Computed values

Crystal; Space group; Method; Mean atomic volume [Å³ per atom]
ThNd; R-3m; DFT (r2SCAN); 33.4